| Crystal | Symmetry | Method | Isotropic shear modulus μ (Hill approximation) [GPa] | E_VRH [GPa] | Maximum phonon frequency at Γ (simulation cell) [cm⁻¹] | ΔH_mix relative to SrAuBi (P63mc) and SrAgBi (P63mc) [meV/atom] | Poisson's ratio νH in the Hill approximation | Longitudinal acoustic velocity (polycrystalline average) [km s⁻¹] |
|---|---|---|---|---|---|---|---|---|
| AgAuBi₂Sr₂ | Cm | PET-MAD-S 1.6 (machine-learned potential) | 23.91 | 59.85 | 141.8 | 3.116 | 0.251 | 2.950 |